Relaxed structures from a DFT study of Ta at the Σ9 (114)[1-10] symmetric tilt grain boundary in bcc W

They can include metastable forms and reference structures, such as a clean host or a free molecule. Learned potentials proposed many of the starting structures, and made any amorphous part.

A periodic cell (TaW135), relaxed in r2SCAN with the first 16 atoms held:
136
Lattice="8.9633 0 0 0 9.507 0 0 0 26.0919" pbc="T T T"
W 3.361 2.418 0.053
W 7.843 2.418 0.053
W 1.12 7.172 0.053
W 5.602 7.172 0.053
W 1.12 4.507 0.353
W 5.602 4.507 0.353
W 3.361 9.26 0.353
W 7.843 9.26 0.353
W 1.12 1.887 1.449
W 5.602 1.887 1.449
W 3.361 6.64 1.449
W 7.843 6.64 1.449
W 1.12 1.801 24.786
W 5.602 1.801 24.786
W 3.361 6.554 24.786
W 7.843 6.554 24.786
W 3.36 4.041 2.117
W 7.842 4.041 2.117
W 1.12 8.795 2.118
W 5.601 8.795 2.118
W 3.36 1.349 2.863
W 7.842 1.348 2.863
W 1.119 6.101 2.861
W 5.601 6.101 2.861
W 1.119 3.48 3.604
W 5.601 3.48 3.603
W 3.36 8.234 3.604
W 7.842 8.234 3.604
W 1.119 0.819 4.366
W 5.601 0.819 4.366
W 3.361 5.573 4.365
W 7.842 5.573 4.365
W 3.36 2.943 5.092
W 7.842 2.943 5.093
W 1.12 7.697 5.094
W 5.601 7.698 5.093
W 3.36 0.304 5.845
W 7.843 0.304 5.844
W 1.12 5.058 5.84
W 5.601 5.058 5.841
W 1.12 2.415 6.597
W 5.602 2.416 6.596
W 3.36 7.171 6.594
W 7.843 7.17 6.594
W 3.36 4.525 7.342
W 7.843 4.525 7.342
W 1.12 9.281 7.345
W 5.601 9.279 7.344
W 3.36 1.892 8.08
W 7.843 1.892 8.081
W 1.12 6.649 8.076
W 5.601 6.648 8.076
W 1.12 4.01 8.814
W 5.602 4.013 8.816
W 3.361 8.768 8.821
W 7.842 8.768 8.821
W 1.12 1.349 9.602
W 5.602 1.352 9.585
W 3.364 6.103 9.577
W 7.839 6.103 9.577
W 3.365 3.486 10.346
W 7.839 3.486 10.346
W 1.12 8.227 10.344
W 5.601 8.241 10.349
W 3.368 0.779 11.033
W 7.835 0.779 11.033
W 1.12 5.523 10.999
W 5.602 5.529 11.021
W 1.121 2.969 11.746
W 5.603 2.953 11.736
W 3.356 7.688 11.733
W 7.847 7.689 11.733
W 3.364 2.353 13.105
W 7.843 2.352 13.106
W 1.121 7.019 13.095
W 5.603 7.09 13.093
Ta 1.124 0.242 13.178
W 5.604 0.252 13.396
W 3.384 5.008 13.412
W 7.823 5.008 13.41
W 1.122 2.887 14.503
W 5.604 2.879 14.495
W 3.351 7.629 14.489
W 7.855 7.629 14.49
W 3.37 0.723 15.17
W 7.836 0.723 15.171
W 1.122 5.46 15.185
W 5.603 5.474 15.167
W 3.365 3.41 15.916
W 7.843 3.41 15.917
W 1.122 8.167 15.904
W 5.603 8.163 15.902
W 1.122 1.276 16.647
W 5.603 1.277 16.649
W 3.365 6.033 16.653
W 7.842 6.033 16.653
W 1.121 3.938 17.421
W 5.603 3.936 17.416
W 3.363 8.691 17.414
W 7.843 8.691 17.415
W 3.36 1.814 18.146
W 7.846 1.815 18.146
W 1.122 6.57 18.141
W 5.603 6.568 18.141
W 3.362 4.454 18.893
W 7.844 4.454 18.894
W 1.121 9.207 18.89
W 5.603 9.206 18.888
W 1.121 2.338 19.645
W 5.602 2.339 19.644
W 3.361 7.094 19.644
W 7.843 7.093 19.644
W 3.361 0.229 20.393
W 7.843 0.229 20.394
W 1.121 4.983 20.393
W 5.602 4.984 20.393
W 3.362 2.86 21.13
W 7.842 2.86 21.13
W 1.12 7.613 21.128
W 5.602 7.614 21.128
W 1.121 0.738 21.868
W 5.603 0.737 21.867
W 3.362 5.492 21.868
W 7.843 5.492 21.868
W 1.121 3.4 22.635
W 5.602 3.399 22.634
W 3.361 8.153 22.634
W 7.843 8.153 22.634
W 3.361 1.264 23.4
W 7.842 1.264 23.401
W 1.12 6.019 23.398
W 5.602 6.018 23.399
W 3.362 3.975 24.072
W 7.843 3.975 24.072
W 1.121 8.728 24.071
W 5.603 8.728 24.07

A periodic cell (TaW135), relaxed in r2SCAN with the first 16 atoms held:
136
Lattice="8.9633 0 0 0 9.507 0 0 0 26.0919" pbc="T T T"
W 3.361 2.418 0.053
W 7.843 2.418 0.053
W 1.12 7.172 0.053
W 5.602 7.172 0.053
W 1.12 4.507 0.353
W 5.602 4.507 0.353
W 3.361 9.26 0.353
W 7.843 9.26 0.353
W 1.12 1.887 1.449
W 5.602 1.887 1.449
W 3.361 6.64 1.449
W 7.843 6.64 1.449
W 1.12 1.801 24.786
W 5.602 1.801 24.786
W 3.361 6.554 24.786
W 7.843 6.554 24.786
W 3.36 4.043 2.116
W 7.842 4.043 2.116
W 1.12 8.797 2.116
W 5.601 8.797 2.116
W 3.36 1.351 2.863
W 7.842 1.35 2.864
W 1.12 6.104 2.861
W 5.6 6.104 2.861
W 1.119 3.483 3.603
W 5.601 3.483 3.603
W 3.36 8.237 3.603
W 7.842 8.237 3.601
W 1.119 0.823 4.366
W 5.601 0.823 4.367
W 3.36 5.577 4.367
W 7.842 5.577 4.365
W 3.36 2.948 5.093
W 7.842 2.949 5.089
W 1.119 7.703 5.091
W 5.602 7.703 5.091
W 3.361 0.309 5.842
W 7.842 0.311 5.845
W 1.119 5.064 5.839
W 5.602 5.064 5.839
W 1.122 2.421 6.593
W 5.599 2.421 6.592
W 3.36 7.175 6.593
W 7.842 7.178 6.589
W 3.36 4.53 7.344
W 7.842 4.529 7.347
W 1.122 9.283 7.344
W 5.599 9.283 7.344
W 3.36 1.896 8.078
W 7.842 1.891 8.065
W 1.122 6.656 8.074
W 5.598 6.656 8.074
W 1.131 4.025 8.812
W 5.59 4.025 8.812
W 3.361 8.775 8.819
W 7.842 8.771 8.818
W 1.118 1.36 9.587
W 5.603 1.36 9.587
W 3.36 6.119 9.582
W 7.842 6.142 9.571
W 3.36 3.493 10.349
Ta 7.842 3.51 10.387
W 1.123 8.249 10.354
W 5.598 8.25 10.355
W 3.36 0.777 11.021
W 7.842 0.772 11.027
W 1.128 5.537 11.015
W 5.592 5.536 11.015
W 3.361 7.705 11.741
W 7.842 7.704 11.742
W 1.15 2.95 11.758
W 5.571 2.95 11.759
W 3.361 2.325 13.104
W 7.843 2.324 13.105
W 1.122 7.083 13.099
W 5.601 7.083 13.099
W 1.126 0.24 13.41
W 5.6 0.24 13.41
W 3.362 5 13.414
W 7.844 4.999 13.428
W 1.12 2.86 14.505
W 5.605 2.86 14.505
W 3.362 7.616 14.497
W 7.844 7.614 14.496
W 3.363 0.705 15.171
W 7.844 0.707 15.167
W 1.122 5.461 15.167
W 5.603 5.461 15.167
W 3.363 3.4 15.913
W 7.845 3.401 15.918
W 1.122 8.154 15.912
W 5.604 8.154 15.912
W 1.122 1.269 16.657
W 5.604 1.269 16.657
W 3.363 6.023 16.655
W 7.844 6.024 16.657
W 1.121 3.929 17.419
W 5.603 3.929 17.419
W 3.362 8.681 17.417
W 7.844 8.682 17.417
W 3.362 1.804 18.144
W 7.844 1.805 18.144
W 1.122 6.558 18.143
W 5.603 6.558 18.143
W 3.362 4.445 18.893
W 7.844 4.446 18.894
W 1.121 9.198 18.893
W 5.603 9.198 18.893
W 1.12 2.332 19.647
W 5.602 2.332 19.647
W 3.361 7.085 19.647
W 7.843 7.086 19.647
W 3.361 0.223 20.395
W 7.843 0.223 20.395
W 1.121 4.977 20.395
W 5.602 4.976 20.395
W 3.361 2.854 21.129
W 7.843 2.854 21.13
W 1.121 7.608 21.129
W 5.602 7.608 21.129
W 1.121 0.734 21.869
W 5.603 0.734 21.869
W 3.362 5.487 21.869
W 7.843 5.487 21.869
W 1.121 3.396 22.636
W 5.602 3.396 22.636
W 3.361 8.149 22.635
W 7.843 8.15 22.636
W 3.361 1.262 23.401
W 7.842 1.262 23.401
W 1.12 6.015 23.4
W 5.602 6.015 23.4
W 3.362 3.973 24.071
W 7.843 3.973 24.071
W 1.121 8.727 24.071
W 5.602 8.727 24.071

A periodic cell (TaW135), relaxed in r2SCAN with the first 16 atoms held:
136
Lattice="8.9633 0 0 0 9.507 0 0 0 26.0919" pbc="T T T"
W 3.361 2.418 0.053
W 7.843 2.418 0.053
W 1.12 7.172 0.053
W 5.602 7.172 0.053
W 1.12 4.507 0.353
W 5.602 4.507 0.353
W 3.361 9.26 0.353
W 7.843 9.26 0.353
W 1.12 1.887 1.449
W 5.602 1.887 1.449
W 3.361 6.64 1.449
W 7.843 6.64 1.449
W 1.12 1.801 24.786
W 5.602 1.801 24.786
W 3.361 6.554 24.786
W 7.843 6.554 24.786
W 3.36 4.042 2.117
W 7.842 4.042 2.117
W 1.12 8.795 2.117
W 5.601 8.795 2.117
W 3.36 1.349 2.862
W 7.842 1.349 2.862
W 1.119 6.103 2.863
W 5.601 6.103 2.862
W 1.119 3.481 3.604
W 5.601 3.481 3.604
W 3.36 8.235 3.604
W 7.842 8.235 3.604
W 1.12 0.821 4.366
W 5.601 0.821 4.366
W 3.36 5.574 4.366
W 7.842 5.574 4.366
W 3.36 2.946 5.093
W 7.842 2.945 5.093
W 1.119 7.699 5.093
W 5.601 7.699 5.093
W 3.361 0.306 5.842
W 7.842 0.306 5.842
W 1.12 5.06 5.843
W 5.602 5.06 5.843
W 1.12 2.419 6.595
W 5.602 2.419 6.595
W 3.361 7.172 6.596
W 7.842 7.172 6.596
W 3.36 4.528 7.344
W 7.842 4.529 7.343
W 1.12 9.281 7.343
W 5.601 9.281 7.343
W 3.36 1.897 8.078
W 7.842 1.897 8.077
W 1.12 6.65 8.079
W 5.601 6.65 8.079
W 1.12 4.018 8.818
W 5.602 4.018 8.818
W 3.361 8.771 8.818
W 7.843 8.771 8.817
W 1.121 1.355 9.582
W 5.601 1.355 9.582
W 3.361 6.108 9.587
W 7.842 6.109 9.586
W 7.842 3.49 10.344
W 1.12 8.242 10.349
W 5.601 8.242 10.35
W 3.361 3.489 10.351
W 3.361 0.779 11.018
W 7.842 0.778 11.016
W 1.119 5.534 11.024
W 5.602 5.533 11.024
W 1.116 2.95 11.731
W 5.606 2.95 11.731
W 3.361 7.708 11.736
W 7.843 7.71 11.737
W 3.362 2.335 13.095
W 7.843 2.323 13.091
W 1.122 7.09 13.097
W 5.603 7.09 13.097
W 1.127 0.248 13.395
W 5.598 0.248 13.395
W 3.363 5.008 13.375
W 7.845 5.006 13.351
W 1.142 2.864 14.478
W 5.583 2.865 14.478
W 3.363 7.626 14.49
W 7.844 7.625 14.49
W 3.363 0.71 15.163
W 7.844 0.702 15.159
W 1.127 5.47 15.161
W 5.599 5.47 15.162
W 3.363 3.406 15.909
Ta 7.845 3.412 15.891
W 1.126 8.16 15.907
W 5.6 8.16 15.907
W 3.363 6.03 16.648
W 1.123 1.274 16.651
W 5.603 1.274 16.651
W 7.844 6.052 16.659
W 1.135 3.937 17.422
W 5.59 3.937 17.422
W 3.362 8.685 17.414
W 7.844 8.682 17.413
W 3.363 1.806 18.142
W 1.124 6.565 18.143
W 5.601 6.565 18.143
W 7.844 1.799 18.157
W 3.362 4.449 18.889
W 7.844 4.449 18.888
W 1.123 9.2 18.891
W 5.601 9.2 18.891
W 1.123 2.335 19.647
W 5.6 2.335 19.647
W 3.361 7.088 19.645
W 7.843 7.091 19.649
W 3.362 0.226 20.392
W 7.843 0.228 20.389
W 1.12 4.981 20.396
W 5.603 4.981 20.396
W 3.362 2.857 21.128
W 7.843 2.859 21.132
W 1.12 7.612 21.129
W 5.603 7.612 21.128
W 1.121 0.736 21.867
W 5.603 0.736 21.867
W 3.362 5.49 21.866
W 7.843 5.49 21.868
W 1.121 3.398 22.635
W 5.602 3.398 22.635
W 3.361 8.151 22.635
W 7.843 8.152 22.637
W 3.361 1.264 23.399
W 7.843 1.264 23.397
W 1.12 6.016 23.401
W 5.601 6.016 23.402
W 3.361 3.974 24.071
W 7.843 3.974 24.072
W 1.121 8.728 24.071
W 5.602 8.728 24.071

A periodic cell (TaW135), relaxed in r2SCAN with the first 16 atoms held:
136
Lattice="8.9633 0 0 0 9.507 0 0 0 26.0919" pbc="T T T"
W 3.361 2.418 0.053
W 7.843 2.418 0.053
W 1.12 7.172 0.053
W 5.602 7.172 0.053
W 1.12 4.507 0.353
W 5.602 4.507 0.353
W 3.361 9.26 0.353
W 7.843 9.26 0.353
W 1.12 1.887 1.449
W 5.602 1.887 1.449
W 3.361 6.64 1.449
W 7.843 6.64 1.449
W 1.12 1.801 24.786
W 5.602 1.801 24.786
W 3.361 6.554 24.786
W 7.843 6.554 24.786
W 3.36 4.04 2.119
W 7.842 4.04 2.12
W 1.12 8.794 2.118
W 5.601 8.794 2.118
W 3.36 1.347 2.862
W 7.842 1.346 2.863
W 1.119 6.101 2.862
W 5.601 6.1 2.862
W 1.119 3.479 3.602
W 5.601 3.479 3.602
W 3.36 8.232 3.605
W 7.842 8.232 3.604
W 1.12 0.818 4.366
W 5.601 0.818 4.366
W 3.36 5.571 4.365
W 7.842 5.571 4.366
W 3.36 2.94 5.094
W 7.842 2.94 5.097
W 1.12 7.695 5.094
W 5.601 7.695 5.094
W 3.361 0.302 5.843
W 7.842 0.301 5.845
W 1.121 5.056 5.842
W 5.601 5.056 5.841
W 1.121 2.414 6.59
W 5.6 2.414 6.591
W 3.361 7.169 6.598
W 7.842 7.167 6.595
W 3.36 4.521 7.34
W 7.842 4.52 7.343
W 1.118 9.276 7.343
W 5.603 9.276 7.344
W 3.36 1.886 8.086
W 7.842 1.887 8.086
W 1.118 6.64 8.075
W 5.603 6.64 8.075
W 1.119 4.011 8.816
W 5.603 4.011 8.816
W 3.361 8.76 8.82
W 7.842 8.76 8.82
W 1.105 1.351 9.578
W 5.616 1.351 9.578
W 3.36 6.091 9.575
W 7.842 6.102 9.582
W 3.361 3.481 10.349
W 7.842 3.487 10.351
W 1.12 8.228 10.351
W 5.601 8.228 10.351
W 7.842 0.777 11.029
W 1.11 5.526 11.017
W 5.611 5.526 11.017
Ta 3.36 0.753 11.088
W 1.12 2.958 11.739
W 5.603 2.958 11.739
W 3.36 7.621 11.741
W 7.842 7.703 11.742
W 7.843 2.344 13.101
W 3.362 2.396 13.127
W 1.111 7.087 13.1
W 5.612 7.087 13.1
W 1.106 0.259 13.387
W 5.619 0.26 13.388
W 3.363 5.029 13.438
W 7.844 5.003 13.402
W 1.115 2.881 14.501
W 5.61 2.881 14.5
W 3.363 7.638 14.489
W 7.844 7.627 14.497
W 3.363 0.727 15.152
W 7.844 0.721 15.166
W 1.12 5.477 15.172
W 5.605 5.477 15.172
W 3.363 3.418 15.92
W 7.844 3.413 15.916
W 1.123 8.169 15.909
W 5.603 8.169 15.909
W 1.124 1.281 16.652
W 5.602 1.281 16.652
W 3.363 6.039 16.656
W 7.844 6.036 16.657
W 1.121 3.941 17.419
W 5.603 3.941 17.419
W 3.362 8.696 17.413
W 7.844 8.695 17.416
W 3.363 1.815 18.141
W 7.844 1.814 18.143
W 1.122 6.571 18.143
W 5.603 6.571 18.143
W 3.362 4.457 18.894
W 7.844 4.455 18.894
W 1.122 9.208 18.891
W 5.602 9.208 18.89
W 1.121 2.341 19.646
W 5.602 2.34 19.646
W 3.361 7.096 19.645
W 7.843 7.095 19.646
W 3.361 0.231 20.394
W 7.843 0.23 20.394
W 1.121 4.985 20.394
W 5.602 4.985 20.394
W 3.361 2.861 21.128
W 7.843 2.861 21.128
W 1.121 7.615 21.128
W 5.602 7.615 21.128
W 1.121 0.739 21.868
W 5.603 0.739 21.868
W 3.362 5.493 21.868
W 7.843 5.493 21.868
W 1.121 3.4 22.635
W 5.602 3.4 22.635
W 3.361 8.154 22.635
W 7.843 8.154 22.635
W 3.361 1.266 23.4
W 7.842 1.266 23.399
W 1.12 6.019 23.399
W 5.602 6.019 23.4
W 3.362 3.975 24.071
W 7.843 3.975 24.071
W 1.121 8.729 24.07
W 5.603 8.729 24.071

A periodic cell (TaW135), relaxed in r2SCAN with the first 16 atoms held:
136
Lattice="8.9633 0 0 0 9.507 0 0 0 26.0919" pbc="T T T"
W 3.361 2.418 0.053
W 7.843 2.418 0.053
W 1.12 7.172 0.053
W 5.602 7.172 0.053
W 1.12 4.507 0.353
W 5.602 4.507 0.353
W 3.361 9.26 0.353
W 7.843 9.26 0.353
W 1.12 1.887 1.449
W 5.602 1.887 1.449
W 3.361 6.64 1.449
W 7.843 6.64 1.449
W 1.12 1.801 24.786
W 5.602 1.801 24.786
W 3.361 6.554 24.786
W 7.843 6.554 24.786
W 3.36 4.042 2.117
W 7.842 4.043 2.117
W 1.12 8.797 2.118
W 5.601 8.797 2.117
W 3.36 1.351 2.863
W 7.842 1.351 2.864
W 1.119 6.104 2.862
W 5.601 6.104 2.862
W 1.119 3.483 3.604
W 5.601 3.483 3.604
W 3.36 8.237 3.605
W 7.842 8.237 3.604
W 1.119 0.823 4.367
W 5.601 0.823 4.367
W 3.36 5.577 4.367
W 7.842 5.577 4.366
W 3.36 2.948 5.094
W 7.842 2.948 5.094
W 1.12 7.703 5.094
W 5.601 7.703 5.094
W 3.361 0.31 5.845
W 7.842 0.31 5.844
W 1.12 5.064 5.842
W 5.601 5.064 5.842
W 1.12 2.422 6.597
W 5.601 2.422 6.597
W 3.361 7.178 6.597
W 7.842 7.177 6.596
W 3.36 4.534 7.344
W 7.842 4.533 7.343
W 1.12 9.287 7.346
W 5.601 9.287 7.346
W 3.36 1.901 8.082
W 7.842 1.9 8.081
W 1.12 6.657 8.077
W 5.601 6.656 8.077
W 1.12 4.023 8.816
W 5.602 4.023 8.816
W 3.361 8.778 8.823
W 7.842 8.778 8.822
W 1.121 1.361 9.591
W 5.6 1.361 9.591
W 3.36 6.117 9.584
W 7.842 6.115 9.581
W 3.361 3.5 10.347
W 7.842 3.496 10.345
W 1.121 8.249 10.35
W 5.6 8.249 10.351
W 3.361 0.788 11.033
W 7.842 0.788 11.031
W 1.118 5.543 11.014
W 5.603 5.543 11.014
W 1.115 2.97 11.734
W 5.608 2.971 11.734
W 3.361 7.714 11.745
W 7.843 7.71 11.739
W 3.362 2.378 13.076
W 7.844 2.353 13.097
W 1.113 7.084 13.093
W 5.61 7.084 13.093
W 1.08 0.25 13.331
W 5.646 0.25 13.327
W 3.363 5.019 13.407
W 7.844 5.01 13.396
W 1.124 2.875 14.489
W 5.601 2.875 14.489
W 3.362 7.572 14.487
W 7.844 7.621 14.492
Ta 3.363 0.697 15.121
W 7.844 0.714 15.154
W 1.114 5.461 15.167
W 5.61 5.462 15.167
W 3.363 3.404 15.913
W 7.844 3.402 15.91
W 1.12 8.149 15.906
W 5.605 8.149 15.906
W 1.111 1.27 16.654
W 5.614 1.27 16.654
W 3.362 6.017 16.653
W 7.844 6.021 16.652
W 1.12 3.928 17.415
W 5.604 3.928 17.415
W 3.362 8.675 17.417
W 7.844 8.678 17.413
W 3.362 1.803 18.137
W 7.844 1.803 18.137
W 1.12 6.555 18.142
W 5.604 6.555 18.142
W 3.362 4.444 18.894
W 7.843 4.444 18.891
W 1.119 9.198 18.889
W 5.604 9.198 18.889
W 1.12 2.332 19.647
W 5.602 2.332 19.647
W 3.361 7.087 19.64
W 7.843 7.085 19.643
W 3.361 0.223 20.393
W 7.843 0.222 20.391
W 1.121 4.977 20.392
W 5.602 4.977 20.392
W 3.361 2.854 21.128
W 7.843 2.854 21.125
W 1.121 7.608 21.126
W 5.602 7.608 21.127
W 1.121 0.734 21.867
W 5.603 0.734 21.867
W 3.362 5.487 21.868
W 7.843 5.487 21.867
W 1.12 3.396 22.635
W 5.602 3.396 22.635
W 3.361 8.149 22.632
W 7.843 8.15 22.633
W 3.36 1.261 23.401
W 7.842 1.261 23.399
W 1.12 6.016 23.398
W 5.602 6.016 23.398
W 3.361 3.973 24.07
W 7.843 3.973 24.07
W 1.121 8.726 24.07
W 5.602 8.726 24.07

A periodic cell (TaW135), relaxed in r2SCAN with the first 16 atoms held:
136
Lattice="8.9633 0 0 0 9.507 0 0 0 26.0919" pbc="T T T"
W 3.361 2.418 0.053
W 7.843 2.418 0.053
W 1.12 7.172 0.053
W 5.602 7.172 0.053
W 1.12 4.507 0.353
W 5.602 4.507 0.353
W 3.361 9.26 0.353
W 7.843 9.26 0.353
W 1.12 1.887 1.449
W 5.602 1.887 1.449
W 3.361 6.64 1.449
W 7.843 6.64 1.449
W 1.12 1.801 24.786
W 5.602 1.801 24.786
W 3.361 6.554 24.786
W 7.843 6.554 24.786
W 3.36 4.043 2.117
W 7.842 4.043 2.117
W 1.119 8.796 2.117
W 5.601 8.796 2.117
W 3.36 1.35 2.862
W 7.841 1.35 2.862
W 1.119 6.104 2.862
W 5.601 6.104 2.862
W 1.119 3.483 3.603
W 5.601 3.483 3.603
W 3.36 8.236 3.603
W 7.842 8.236 3.603
W 1.119 0.823 4.366
W 5.601 0.823 4.366
W 3.36 5.576 4.366
W 7.842 5.576 4.366
W 3.36 2.948 5.092
W 7.842 2.948 5.092
W 1.119 7.701 5.092
W 5.601 7.701 5.093
W 3.361 0.309 5.842
W 7.842 0.309 5.842
W 1.12 5.063 5.842
W 5.601 5.063 5.842
W 1.12 2.422 6.594
W 5.601 2.422 6.595
W 3.361 7.175 6.595
W 7.842 7.175 6.595
W 3.36 4.532 7.343
W 7.842 4.532 7.343
W 1.12 9.284 7.343
W 5.601 9.285 7.343
W 3.36 1.9 8.076
W 7.842 1.9 8.076
W 1.12 6.654 8.077
W 5.601 6.654 8.078
W 1.12 4.022 8.816
W 5.602 4.022 8.818
W 3.361 8.775 8.817
W 7.842 8.775 8.817
W 1.12 1.359 9.582
W 5.601 1.36 9.583
W 3.361 6.113 9.585
W 7.842 6.113 9.585
W 3.361 3.494 10.347
W 7.842 3.494 10.347
W 1.12 8.248 10.349
W 5.601 8.248 10.351
W 3.361 0.785 11.016
W 7.842 0.785 11.016
W 1.12 5.538 11.017
W 5.601 5.538 11.02
W 1.12 2.956 11.73
W 5.602 2.955 11.735
W 3.36 7.712 11.737
W 7.843 7.712 11.737
W 3.362 2.343 13.089
W 7.843 2.343 13.089
W 1.121 7.091 13.09
W 5.603 7.093 13.094
W 1.122 0.255 13.417
W 5.604 0.251 13.417
W 3.368 5.01 13.393
W 7.84 5.009 13.392
W 1.122 2.883 14.472
W 5.603 2.873 14.488
W 3.365 7.615 14.488
W 7.842 7.615 14.488
W 3.377 0.706 15.142
W 7.83 0.706 15.142
W 1.122 5.471 15.161
W 5.604 5.467 15.158
W 3.363 3.406 15.905
W 7.844 3.406 15.905
W 1.122 8.132 15.905
W 5.604 8.151 15.91
Ta 1.122 1.27 16.648
W 5.604 1.271 16.648
W 3.366 6.024 16.65
W 7.841 6.024 16.65
W 1.121 3.942 17.416
W 5.603 3.933 17.411
W 3.364 8.68 17.412
W 7.842 8.68 17.412
W 3.377 1.809 18.147
W 7.83 1.809 18.147
W 1.122 6.554 18.142
W 5.603 6.557 18.14
W 3.364 4.447 18.891
W 7.841 4.447 18.891
W 1.121 9.193 18.9
W 5.603 9.196 18.891
W 1.121 2.335 19.648
W 5.602 2.333 19.642
W 3.363 7.085 19.645
W 7.841 7.085 19.645
W 3.364 0.224 20.393
W 7.841 0.224 20.393
W 1.121 4.979 20.395
W 5.602 4.977 20.392
W 3.361 2.856 21.131
W 7.844 2.857 21.131
W 1.121 7.61 21.125
W 5.602 7.607 21.127
W 1.121 0.736 21.87
W 5.603 0.735 21.867
W 3.361 5.489 21.868
W 7.844 5.488 21.868
W 1.12 3.397 22.637
W 5.602 3.396 22.632
W 3.362 8.15 22.634
W 7.843 8.15 22.634
W 3.361 1.263 23.399
W 7.842 1.262 23.399
W 1.12 6.016 23.401
W 5.602 6.015 23.4
W 3.362 3.974 24.072
W 7.843 3.974 24.072
W 1.121 8.726 24.07
W 5.603 8.727 24.07

A periodic cell (TaW135), relaxed in r2SCAN with the first 16 atoms held:
136
Lattice="8.9633 0 0 0 9.507 0 0 0 26.0919" pbc="T T T"
W 3.361 2.418 0.053
W 7.843 2.418 0.053
W 1.12 7.172 0.053
W 5.602 7.172 0.053
W 1.12 4.507 0.353
W 5.602 4.507 0.353
W 3.361 9.26 0.353
W 7.843 9.26 0.353
W 1.12 1.887 1.449
W 5.602 1.887 1.449
W 3.361 6.64 1.449
W 7.843 6.64 1.449
W 1.12 1.801 24.786
W 5.602 1.801 24.786
W 3.361 6.554 24.786
W 7.843 6.554 24.786
W 3.36 4.043 2.115
W 7.842 4.043 2.116
W 1.12 8.796 2.115
W 5.601 8.796 2.115
W 3.36 1.35 2.861
W 7.842 1.349 2.861
W 1.119 6.104 2.861
W 5.601 6.104 2.861
W 1.119 3.483 3.602
W 5.601 3.483 3.602
W 3.36 8.236 3.601
W 7.842 8.236 3.602
W 1.119 0.822 4.364
W 5.601 0.822 4.364
W 3.36 5.576 4.365
W 7.842 5.575 4.365
W 3.36 2.948 5.088
W 7.842 2.947 5.09
W 1.119 7.7 5.09
W 5.601 7.7 5.09
W 3.36 0.308 5.839
W 7.842 0.308 5.839
W 1.119 5.061 5.84
W 5.602 5.062 5.84
W 1.12 2.422 6.59
W 5.602 2.422 6.59
W 3.361 7.171 6.591
W 7.842 7.173 6.593
W 3.36 4.529 7.341
W 7.842 4.53 7.342
W 1.118 9.283 7.339
W 5.602 9.283 7.339
W 3.36 1.901 8.064
W 7.842 1.9 8.074
W 1.12 6.652 8.075
W 5.6 6.652 8.075
W 1.122 4.023 8.813
W 5.6 4.023 8.813
W 3.361 8.773 8.811
W 7.842 8.771 8.814
W 1.114 1.358 9.573
W 5.607 1.358 9.573
W 3.36 6.112 9.587
W 7.842 6.111 9.584
W 3.36 3.488 10.35
W 7.842 3.493 10.349
W 1.117 8.243 10.35
W 5.604 8.243 10.35
W 3.36 0.763 10.967
W 7.842 0.778 11.013
W 1.12 5.537 11.021
W 5.6 5.537 11.021
W 1.1 2.951 11.727
W 5.622 2.951 11.727
W 3.361 7.711 11.738
W 7.842 7.708 11.735
Ta 3.361 2.292 13.092
W 7.843 2.33 13.098
W 1.116 7.096 13.096
W 5.607 7.095 13.096
W 5.613 0.25 13.434
W 1.113 0.25 13.433
W 3.362 5.042 13.437
W 7.845 5.002 13.399
W 1.106 2.867 14.503
W 5.619 2.866 14.502
W 3.362 7.614 14.495
W 7.844 7.623 14.497
W 3.362 0.701 15.208
W 7.844 0.709 15.174
W 1.12 5.468 15.165
W 5.606 5.468 15.165
W 3.363 3.404 15.909
W 7.844 3.407 15.911
W 1.118 8.154 15.915
W 5.607 8.154 15.915
W 1.117 1.275 16.663
W 5.608 1.275 16.663
W 3.362 6.029 16.657
W 7.844 6.025 16.655
W 1.123 3.935 17.421
W 5.601 3.935 17.421
W 3.362 8.685 17.418
W 7.844 8.684 17.421
W 7.844 1.81 18.145
W 1.123 6.562 18.145
W 5.602 6.562 18.145
W 3.362 1.811 18.153
W 3.362 4.448 18.894
W 7.843 4.449 18.892
W 1.12 9.202 18.896
W 5.603 9.202 18.896
W 1.12 2.336 19.65
W 5.602 2.336 19.65
W 7.843 7.088 19.649
W 3.361 7.088 19.651
W 3.361 0.225 20.396
W 7.843 0.226 20.396
W 1.12 4.979 20.397
W 5.603 4.979 20.397
W 3.361 2.857 21.133
W 7.843 2.856 21.131
W 1.12 7.61 21.131
W 5.602 7.61 21.131
W 1.121 0.736 21.87
W 5.602 0.735 21.87
W 3.362 5.489 21.869
W 7.843 5.489 21.869
W 1.121 3.398 22.637
W 5.602 3.398 22.637
W 3.361 8.151 22.638
W 7.843 8.151 22.637
W 3.361 1.263 23.401
W 7.842 1.263 23.401
W 1.12 6.017 23.401
W 5.601 6.016 23.401
W 3.362 3.974 24.073
W 7.843 3.974 24.072
W 1.121 8.728 24.072
W 5.603 8.728 24.073
